Q: What does r²SCAN+rVV10//rev-vdW-DF2 give for Si₂Cl₆ adsorbed on Si-terminated tetragonal MoSi₂(112) precovered with 1.8 C₆H₆ per nm² (slab cell with a surface area of 1.65 nm²) (remark: the same calculation in rev-vdW-DF2 missed its lab check on clean surfaces; the clean surface's cell may differ in width)?
A: The shift in adsorption energy vs. the clean surface (positive if weaker) is -0.14 eV.

Task: estimate the RPBE//rev-vdW-DF2 result for NH₂ adsorbate on Ru(0001) with a preadsorbed Me-amd density of 1.9 nm⁻² (1.59 nm² cell, Me-amd: N,N'-dimethylacetamidinate) (remark: the same calculation in rev-vdW-DF2 missed its lab check on clean surfaces; the clean surface's cell may differ in width).
Answer: shift in adsorption energy vs. the clean surface (positive if weaker) 0.12 eV

Q: What does RPBE//rev-vdW-DF2 give for the SiH₃SiH₂SiH₂ adsorbate on the Si termination of NiSi₂(111) with an existing CH₂CHCH₂ adlayer (5.2 CH₂CHCH₂ nm⁻²) (slab cell with a surface area of 1.15 nm²) (remark: the same calculation in rev-vdW-DF2 missed its lab check on clean surfaces; the surface itself rearranges; an adsorbed state may be short-lived; the layer has a lower arrangement that the search missed; the search may have missed a lower arrangement of the layer)?
A: The shift in adsorption energy vs. the clean surface (positive if weaker) is 1.50 eV.

Task: estimate the r²SCAN+rVV10//rev-vdW-DF2 result for SiH(CH₃)₃ adsorbed on the Ir(111) surface precovered with 7.8 × 10^14 Cl atoms/cm² (slab cell with a surface area of 1.03 nm²) (remark: the same calculation in rev-vdW-DF2 missed its lab check on clean surfaces; it may split as it lands; the search may have missed a lower arrangement of the layer).
Answer: shift in adsorption energy vs. the clean surface (positive if weaker) 0.20 eV

Q: What does r²SCAN+rVV10//rev-vdW-DF2 give for Co(CO)4 adsorbed on Si-terminated CoSi2(111) precovered with 8.1 Cl per nm² (1.12 nm² cell) (remark: the same calculation in rev-vdW-DF2 missed its lab check on clean surfaces; the surface itself rearranges; it binds differently on the clean surface)?
A: The shift in adsorption energy vs. the clean surface (positive if weaker) is 1.68 eV.

Task: estimate the r²SCAN+rVV10//rev-vdW-DF2 result for Mo(CH2CHCH2)Cp(CO)2 adsorbed on Mo(110) precovered with 9.1 NH per nm² (slab cell with a surface area of 1.75 nm²) (remark: the same calculation in rev-vdW-DF2 missed its lab check on clean surfaces; it may split as it lands; the layer has a lower arrangement that the search missed).
Answer: shift in adsorption energy vs. the clean surface (positive if weaker) 2.16 eV

Q: What does rev-vdW-DF2 give for N₂ on (111)-oriented rhodium with a preadsorbed MeCp density of 1.9 × 10¹⁴ cm⁻² (slab cell with a surface area of 1.57 nm²) (remark: this method missed its lab check on clean surfaces; the clean surface's cell may differ in width)?
A: The shift in adsorption energy vs. the clean surface (positive if weaker) is -0.01 eV.

Q: What does rev-vdW-DF2 give for Ni(CO)4 adsorbed on Ni-terminated δ-Ni2Si(100) (axes b < a < c) precovered with 4.8 I per nm² (1.05 nm² cell) (remark: this method missed its lab check on clean surfaces; the layer rearranges into a higher form than its reference, and a lower one may exist; it may split as it lands; an adsorbed state may be short-lived)?
A: The shift in adsorption energy vs. the clean surface (positive if weaker) is 0.02 eV.